{"compound": "KNbB2O6", "space_group": "Pmn21", "method": "HSE06+D3", "ΔEf [eV/atom]": -2.59}
{"compound": "FePd8", "space_group": "I4/mmm", "method": "r2SCAN meta-GGA", "ΔEf [eV/atom]": -0.10}
{"compound": "NbSnTi₂", "space_group": "#63", "method": "r2SCAN meta-GGA", "ΔEf [eV/atom]": -0.36}
{"compound": "Cu2ZnSiS4", "space_group": "Pmn21", "method": "r2SCAN meta-GGA", "ΔEf [eV/atom]": -0.68}